CaMgGe2N4 (space group I-4) by r2SCAN, averaged at 300 K => average hole effective mass 1.49 m_e
MgZnO2 (space group Pmc21) by r2SCAN, averaged at 300 K => average hole effective mass 2.86 m_e
trigonal Mg₅Sb₂Te₂ (space group P3̄m1) by r2SCAN, averaged at 300 K => average hole effective mass 0.45 m_e
orthorhombic Mg₂GeO₄ (space group Imma) by a calculation of effective masses (r2SCAN on HSE06's structure, without spin-orbit coupling) => average hole effective mass 4.09 m_e, DOS effective mass of electrons m_de 0.34 m_e, minimum directional electron effective mass 0.32 m_e, effective electron mass m_n* in the direction of largest mass 0.37 m_e, energy of the next band above the CBM at the same k-point, relative to the CBM 1.66 eV, valence-band DOS effective mass 7.41 m_e
orthorhombic SbCl₃ (space group Pnma) by r2SCAN+D3, averaged at 300 K => average hole effective mass 2.494 m_e
tetragonal MoNa₂Se₄ (space group I4̄2m) by r2SCAN, averaged at 300 K => average hole effective mass 0.93 m_e
anti-K2NiF4-type Ca₄Sb₂O by a calculation of effective masses (r2SCAN on HSE06's structure, without spin-orbit coupling) => average hole effective mass 0.45 m_e, DOS effective mass of electrons m_de 0.33 m_e, minimum directional electron effective mass 0.20 m_e, effective electron mass m_n* in the direction of largest mass 1.07 m_e, energy of the next band above the CBM at the same k-point, relative to the CBM 0.54 eV, valence-band DOS effective mass 0.86 m_e
tetragonal PdAgRb₂Cl₅ (space group P4/mmm) by a calculation of effective masses (r2SCAN on HSE06's structure, without spin-orbit coupling) => average hole effective mass 0.73 m_e, DOS effective mass of electrons m_de 0.51 m_e, minimum directional electron effective mass 0.51 m_e, effective electron mass m_n* in the direction of largest mass 0.55 m_e, energy of the next band above the CBM at the same k-point, relative to the CBM 4.04 eV, valence-band DOS effective mass 1.47 m_e
tetragonal La₂CaS₄ (space group I4̄2d) by r2SCAN, averaged at 300 K => average hole effective mass 1.00 m_e
GaGe2Te (space group R3m) by r2SCAN+D4, averaged at 300 K => average hole effective mass 0.25 m_e
trigonal Hg₃As₄O₁₂ (space group P3̄1m) by r2SCAN+rVV10, averaged at 300 K => average hole effective mass 1.11 m_e
Na2Al2O(BO3)2 (space group P-3m1) by a calculation of effective masses (r2SCAN on HSE06's structure, without spin-orbit coupling) => average hole effective mass 1.67 m_e, DOS effective mass of electrons m_de 0.57 m_e, minimum directional electron effective mass 0.53 m_e, effective electron mass m_n* in the direction of largest mass 0.60 m_e, energy of the next band above the CBM at the same k-point, relative to the CBM 2.92 eV, valence-band DOS effective mass 3.92 m_e
Sc2CBr2 (space group P-3m1) by r2SCAN+rVV10, averaged at 300 K => average hole effective mass 1.13 m_e
hexagonal MoW₃Se₄S₄ (space group P6̄m2) by r2SCAN+D4, averaged at 300 K => average hole effective mass 0.93 m_e
TaNbO4Br2 (space group Pm) by a calculation of effective masses (r2SCAN on HSE06+D3's structure, without spin-orbit coupling) => average hole effective mass 2.07 m_e, DOS effective mass of electrons m_de 1.54 m_e, minimum directional electron effective mass 0.35 m_e, energy of the next band above the CBM at the same k-point, relative to the CBM 0.52 eV, valence-band DOS effective mass 4.35 m_e, m_h* along the lightest direction 0.94 m_e
stannite Cu2ZnSiTe4 (space group I-42m) by r2SCAN, averaged at 300 K => average hole effective mass 0.43 m_e
BiCuOS (space group P4/nmm) by a calculation of effective masses (r2SCAN on HSE06's structure, without spin-orbit coupling) => average hole effective mass 1.02 m_e, DOS effective mass of electrons m_de 0.33 m_e, minimum directional electron effective mass 0.25 m_e, effective electron mass m_n* in the direction of largest mass 0.69 m_e, energy of the next band above the CBM at the same k-point, relative to the CBM 0.20 eV, valence-band DOS effective mass 3.26 m_e
orthorhombic SrLiAs (space group Pnma) by a calculation of effective masses (r2SCAN on HSE06+D3's structure, without spin-orbit coupling) => average hole effective mass 0.47 m_e, DOS effective mass of electrons m_de 0.65 m_e, minimum directional electron effective mass 0.24 m_e, effective electron mass m_n* in the direction of largest mass 1.37 m_e, energy of the next band above the CBM at the same k-point, relative to the CBM 0.51 eV, valence-band DOS effective mass 0.54 m_e
monoclinic HfSeS₂ (space group P2₁/m) by r2SCAN+D4, averaged at 300 K => average hole effective mass 0.64 m_e
orthorhombic HgAgSBr (space group Pmma) by r2SCAN+D4, averaged at 300 K => average hole effective mass 1.68 m_e
tetragonal Ga₂CuAgSe₄ (space group I4̄) by a calculation of effective masses (r2SCAN on HSE06's structure, without spin-orbit coupling) => average hole effective mass 0.73 m_e, DOS effective mass of electrons m_de 0.09 m_e, minimum directional electron effective mass 0.09 m_e, effective electron mass m_n* in the direction of largest mass 0.10 m_e, energy of the next band above the CBM at the same k-point, relative to the CBM 1.93 eV, valence-band DOS effective mass 0.87 m_e
rhombohedral GaSr₂N₂I (space group R3̄m) by r2SCAN+rVV10, averaged at 300 K => average hole effective mass 5.46 m_e
orthorhombic CrSeCl (space group Pmmn) by r2SCAN+rVV10, averaged at 300 K => average hole effective mass 0.54 m_e
TlFeS2 (space group C2/m) by r2SCAN, averaged at 300 K => average hole effective mass 1.86 m_e